Simulation summary

An In atom (neighbours O at 2.09, 2.09, 2.11, 2.14 and 2.17 Å; nearest metal In at 3.14 Å; 2.36 Å from the defect) at an O vacancy (charge +1; the missing O was bonded to 3 In and 2 Zn; nearest metals In at 2.4 Å, Zn at 2.4 Å, In at 2.5 Å, Zn at 2.5 Å and In at 2.6 Å) in amorphous In-Ga-Zn-O (In:Ga:Zn = 4:1:1) was studied in HSE06 on r2SCAN geometries (remark: not checked against measurements; a learned potential made the glass; it may ionize in a larger cell; this method's Ga and In couplings were 30 to 70% too small in two measured radicals; the isotropic part lacks core polarization; this form is never the stable one in HSE06), where its Fermi contact term for ¹¹⁵In equals 84.9 MHz, its smallest-magnitude principal value of the ¹¹⁵In hyperfine tensor equals 81.0 MHz, its principal ¹¹⁵In hyperfine coupling constant of intermediate magnitude equals 81.3 MHz and its ¹¹⁵In hyperfine interaction along the principal axis of strongest coupling equals 92.3 MHz.

An In atom (neighbours O at 2.08, 2.09, 2.10, 2.22 and 2.38 Å; nearest metal Ga at 2.92 Å; 2.24 Å from the defect) at an O vacancy (charge +1; the missing O was bonded to 2 In and 2 Ga; nearest metals Ga at 2.1 Å, In at 2.2 Å, In at 2.2 Å, Ga at 2.6 Å and Ga at 3.1 Å) in amorphous InGaO_x (In/Ga = 1/5) was studied in HSE06 on r2SCAN geometries (remark: not checked against measurements; a learned potential made the glass; this method's Ga and In couplings were 30 to 70% too small in two measured radicals; the isotropic part lacks core polarization; this form is never the stable one in HSE06), where its Fermi contact term for ¹¹⁵In equals 1344 MHz, its smallest-magnitude principal value of the ¹¹⁵In hyperfine tensor equals 1295 MHz, its principal ¹¹⁵In hyperfine coupling constant of intermediate magnitude equals 1300 MHz and its ¹¹⁵In hyperfine interaction along the principal axis of strongest coupling equals 1437 MHz.

An In atom (neighbours O at 2.09, 2.12, 2.19 and 2.39 Å; nearest metal Zn at 2.77 Å; 1.88 Å from the defect) with the most spin in its sphere at an O vacancy (charge +1; the missing O was bonded to 2 In, 1 Ga and 1 Zn; nearest metals Zn at 1.6 Å, In at 1.9 Å, In at 2.4 Å, Ga at 2.6 Å and Ga at 3.7 Å) in amorphous In-Ga-Zn-O (In:Ga:Zn = 2:3:1) was studied in LAK on r2SCAN geometries (remark: not checked against measurements; a learned potential made the glass; it may ionize in a larger cell; the isotropic part lacks core polarization; this form is never the stable one in HSE06), where its Fermi contact term for ¹¹⁵In equals 5655 MHz, its smallest-magnitude principal value of the ¹¹⁵In hyperfine tensor equals 5566 MHz, its principal ¹¹⁵In hyperfine coupling constant of intermediate magnitude equals 5571 MHz and its ¹¹⁵In hyperfine interaction along the principal axis of strongest coupling equals 5829 MHz.

An In atom (neighbours O at 2.11, 2.11, 2.11, 2.23, 2.26 and 2.30 Å; nearest metal Ga at 3.02 Å; 5.13 Å from the defect) at an O vacancy (charge +1; the missing O was bonded to 2 In and 1 Ga; nearest metals Ga at 2.0 Å, In at 2.3 Å, In at 2.7 Å, Zn at 3.6 Å and Ga at 3.8 Å) in amorphous In-Ga-Zn oxide (In:Ga:Zn = 10:1:1) was studied in LAK on r2SCAN geometries (remark: not checked against measurements; a learned potential made the glass; the isotropic part lacks core polarization; this form is never the stable one in HSE06), where its Fermi contact term for ¹¹⁵In equals 51.3 MHz, its smallest-magnitude principal value of the ¹¹⁵In hyperfine tensor equals 48.2 MHz, its principal ¹¹⁵In hyperfine coupling constant of intermediate magnitude equals 48.5 MHz and its ¹¹⁵In hyperfine interaction along the principal axis of strongest coupling equals 57.2 MHz.

Within LAK on r2SCAN geometries, an In atom (neighbours O at 2.05, 2.18, 2.20 and 2.31 Å; nearest metal Zn at 3.04 Å; 1.93 Å from the defect) with the most spin in its sphere at an O vacancy holding one H (charge 0; as H on metal; the missing O was bonded to 2 In and 1 Zn; nearest metals In at 1.9 Å, In at 2.3 Å, Zn at 2.4 Å, In at 3.2 Å and Zn at 3.3 Å) in underdense amorphous InGaZnO4 of density 5.53 g/cm³ (remark: not checked against measurements; a learned potential made the glass; the isotropic part lacks core polarization; this form is never the stable one in HSE06) is found to have a Fermi contact term for ¹¹⁵In of 4827 MHz, a smallest-magnitude principal value of the ¹¹⁵In hyperfine tensor of 4718 MHz, a principal ¹¹⁵In hyperfine coupling constant of intermediate magnitude of 4719 MHz and a ¹¹⁵In hyperfine interaction along the principal axis of strongest coupling of 5045 MHz.

Within r²SCAN, an In atom (neighbours O at 2.02, 2.07 and 2.16 Å; nearest metal In at 3.12 Å; 2.83 Å from the defect) with the most spin in its sphere at interstitial H (charge 0; as a hydroxyl; nearest metals Ga at 2.4 Å, Ga at 2.6 Å, In at 2.7 Å, In at 2.8 Å and Ga at 2.8 Å) in amorphous InGaO_x (In/Ga = 1/1) (remark: not checked against measurements; a learned potential made the glass; this method's Ga and In couplings were 30 to 70% too small in two measured radicals; the isotropic part lacks core polarization; this form is never the stable one in HSE06) is found to have a Fermi contact term for ¹¹⁵In of 4672 MHz, a smallest-magnitude principal value of the ¹¹⁵In hyperfine tensor of 4556 MHz, a principal ¹¹⁵In hyperfine coupling constant of intermediate magnitude of 4562 MHz and a ¹¹⁵In hyperfine interaction along the principal axis of strongest coupling of 4897 MHz.

An In atom (neighbours O at 2.07, 2.09, 2.14, 2.14 and 2.23 Å; nearest metal Ga at 3.11 Å; 4.77 Å from the defect) at an O vacancy (charge +1; the missing O was bonded to 1 In, 1 Ga and 2 Zn; nearest metals Ga at 1.9 Å, Zn at 2.2 Å, Zn at 2.2 Å, In at 2.4 Å and In at 3.5 Å) in amorphous In-Ga-Zn oxide (In:Ga:Zn = 3:2:1) was studied in LAK on r2SCAN geometries (remark: not checked against measurements; a learned potential made the glass; it may ionize in a larger cell; the isotropic part lacks core polarization; this form is never the stable one in HSE06), where its Fermi contact term for ¹¹⁵In equals 89.0 MHz, its smallest-magnitude principal value of the ¹¹⁵In hyperfine tensor equals 85.0 MHz, its principal ¹¹⁵In hyperfine coupling constant of intermediate magnitude equals 85.0 MHz and its ¹¹⁵In hyperfine interaction along the principal axis of strongest coupling equals 98.0 MHz.

An In atom (neighbours O at 2.09, 2.11, 2.15 and 2.21 Å; nearest metal In at 3.15 Å; 2.01 Å from the defect) with the most spin in its sphere at an O vacancy holding one H (charge 0; as H on metal; the missing O was bonded to 2 In, 1 Ga and 1 Zn; nearest metals In at 2.0 Å, In at 2.1 Å, In at 2.5 Å, Zn at 2.6 Å and Ga at 3.2 Å) in amorphous In-Ga-Zn-O (In:Ga:Zn = 3:1:1) was studied in HSE06 on r2SCAN geometries (remark: not checked against measurements; a learned potential made the glass; this method's Ga and In couplings were 30 to 70% too small in two measured radicals; the isotropic part lacks core polarization; this form is never the stable one in HSE06), where its Fermi contact term for ¹¹⁵In equals 2507 MHz, its smallest-magnitude principal value of the ¹¹⁵In hyperfine tensor equals 2433 MHz, its principal ¹¹⁵In hyperfine coupling constant of intermediate magnitude equals 2436 MHz and its ¹¹⁵In hyperfine interaction along the principal axis of strongest coupling equals 2652 MHz.

The metal with the most spin at an O vacancy holding one H (charge 0; with one electron trapped on metals) in amorphous InZnO_x (In/Zn = 2/1) was studied in LAK on r2SCAN geometries (remark: not checked against measurements; a learned potential made the glass; the isotropic part lacks core polarization; such forms are almost never the stable ones; most sites may ionize in a larger cell; some sites aren't minima in HSE06), where its isotropic ¹¹⁵In hyperfine coupling (mean over 4 sites where that is In) equals 3209 MHz, its isotropic hyperfine coupling constant (hfcc) of indium-115, minimum for the 4 sites in which that atom is indium equals 2101 MHz, its Fermi-contact term of the ¹¹⁵In hyperfine interaction (highest value among 4 sites where that atom is In) equals 4617 MHz and its scatter (1σ) of the isotropic ¹¹⁵In hyperfine coupling (over 4 sites where that is In) equals 1126 MHz.

Within LAK on r2SCAN geometries, an In atom (neighbours O at 2.15, 2.16, 2.22 and 2.23 Å; nearest metal Zn at 2.93 Å; 1.97 Å from the defect) with the most spin in its sphere at an O vacancy (charge +1; the missing O was bonded to 3 In; nearest metals In at 2.0 Å, In at 2.0 Å, In at 2.2 Å, Zn at 3.2 Å and Zn at 3.2 Å) in amorphous InZnO_x (In/Zn = 1/5) (remark: not checked against measurements; a learned potential made the glass; it may ionize in a larger cell; the isotropic part lacks core polarization; this form is never the stable one in HSE06) is found to have a Fermi contact term for ¹¹⁵In of 2282 MHz, a smallest-magnitude principal value of the ¹¹⁵In hyperfine tensor of 2217 MHz, a principal ¹¹⁵In hyperfine coupling constant of intermediate magnitude of 2219 MHz and a ¹¹⁵In hyperfine interaction along the principal axis of strongest coupling of 2410 MHz.

An In atom (neighbours O at 2.06, 2.13, 2.16, 2.32 and 2.34 Å; nearest metal Zn at 2.98 Å; 2.13 Å from the defect) at an O vacancy (charge +1; the missing O was bonded to 2 In, 1 Ga and 1 Zn; nearest metals Ga at 1.9 Å, In at 2.1 Å, Zn at 2.5 Å, In at 2.7 Å and Ga at 3.0 Å) in amorphous In-Ga-Zn-O (In:Ga:Zn = 1:1:2) was studied in HSE06 on r2SCAN geometries (remark: not checked against measurements; a learned potential made the glass; this method's Ga and In couplings were 30 to 70% too small in two measured radicals; the isotropic part lacks core polarization; this form is never the stable one in HSE06), where its Fermi contact term for ¹¹⁵In equals 857 MHz, its smallest-magnitude principal value of the ¹¹⁵In hyperfine tensor equals 824 MHz, its principal ¹¹⁵In hyperfine coupling constant of intermediate magnitude equals 827 MHz and its ¹¹⁵In hyperfine interaction along the principal axis of strongest coupling equals 919 MHz.

Within HSE06 on r2SCAN geometries, an In atom (neighbours O at 2.10, 2.12, 2.16, 2.19, 2.20 and 2.23 Å; nearest metal Ga at 2.92 Å; 4.33 Å from the defect) at an O vacancy (charge +1; the missing O was bonded to 1 In and 2 Ga; nearest metals In at 1.7 Å, Ga at 2.0 Å, Ga at 2.0 Å, Ga at 3.6 Å and Ga at 3.8 Å) in amorphous In-Ga-Zn-O (In:Ga:Zn = 1:2:1) (remark: not checked against measurements; a learned potential made the glass; this method's Ga and In couplings were 30 to 70% too small in two measured radicals; the isotropic part lacks core polarization; this form is never the stable one in HSE06) is found to have a Fermi contact term for ¹¹⁵In of 53.0 MHz, a smallest-magnitude principal value of the ¹¹⁵In hyperfine tensor of 52.5 MHz, a principal ¹¹⁵In hyperfine coupling constant of intermediate magnitude of 53.0 MHz and a ¹¹⁵In hyperfine interaction along the principal axis of strongest coupling of 53.6 MHz.